DFT results

- gas-phase dissociation SnMeF3⁺ → SnF3 + CH3⁺: ωB97M-V//ωB97X-D3(BJ) (remark: not checked against measurements) dissociation energy at 0 K 1.26 eV
- gas-phase dissociation TiCp(NH2)2⁻ → TiCp(NH2)⁻ + NH2: ωB97M-V//ωB97X-D3(BJ) (remark: not checked against measurements; a ground state's spin is unsure; spin-contaminated) dissociation energy at 0 K 3.86 eV
- gas-phase dissociation AlH2(nPr)⁺ → AlH2 + nPr⁺ (rearranged): ωB97M-V//ωB97X-D3(BJ) (remark: not checked against measurements) dissociation energy at 0 K 1.73 eV
- gas-phase dissociation Co(NH2)(chd)⁻ → Co(chd)⁻ + NH2, chd: 1,3-cyclohexadiene: ωB97M-V//ωB97X-D3(BJ) (remark: not checked against measurements; a ground state's spin is unsure) dissociation energy at 0 K 3.66 eV
- fragmentation of gaseous BCl(PH3)⁺ to B(PH3)⁺ and a neutral Cl atom: ωB97M-V//ωB97X-D3(BJ) (remark: not checked against measurements) dissociation energy at 0 K 4.56 eV
- the gas-phase dissociation TiCl2(OH)⁻ → TiCl(OH) + Cl⁻: ωB97M-V//ωB97X-D3(BJ) (remark: not checked against measurements; a structure keeps a stray imaginary mode) dissociation energy at 0 K 2.51 eV
- loss of a neutral O atom from gaseous GaO⁻ to give Ga⁻: ωB97M-V//ωB97X-D3(BJ) (remark: not checked against measurements; an atom's spin-orbit lowering may be too small) dissociation energy at 0 K 6.36 eV
- gas-phase dissociation BMe2(SMe)⁺ → BMe2⁺ + SMe: ωB97M-V//ωB97X-D3(BJ) (remark: not checked against measurements) dissociation energy at 0 K 1.51 eV